formula; symmetry; system; method; remark; result
thermal ALD of Ir on Ir(211) from Ir(C2H4)2(acac), then N2H4; -; doses: 10 Pa for 2 s then 100 Pa for 10 s, with 5 s purges, acac: acetylacetonate; a mean-field microkinetic model on optB88-vdW//rev-vdW-DF2 (worse than guessing on published processes); "this model missed its lab check; every site acts as a step edge in the model; the model has no sink for the precursor's carbon, so any that stays limits growth; self-limited growth"; net growth per cycle (GPC) of Ir at 400 °C 1.9 atoms/nm²
a-InGaZnO (In:Ga:Zn = 3:1:1); -; O atom (bonded to 4 In at 2.17 to 2.27 Å), quenched structure 6, no defects; r2SCAN with semicore states; "such values missed their lab check; a learned potential made the glass"; C_Q(¹⁷O) -2.29 MHz
gaseous BCl2(OMe); -; name: dichloro(methoxy)borane; binary-encounter-Bethe (BEB) theory on G0W0 levels//ωB97X-D3(BJ); not checked against measurements; "electron-impact total ionization cross section (TICS) at 100 eV 12.4 Å²; electron-impact total ionization cross section (TICS) at 200 eV 9.84 Å²; electron-impact total ionization cross section (TICS) at 500 eV 5.78 Å²; electron-impact total ionization cross section (TICS) at 1000 eV 3.50 Å²"
wurtzite ZnO; P63mc; Ru on Zn's site, net spin 5 μB at charge +1 and 4 μB at charge 0; DD-r2SCAN; -; "ΔQ (+1/0) 1.60 amu^½ Å; maximum atomic displacement between charge states +1 and 0 0.13 Å"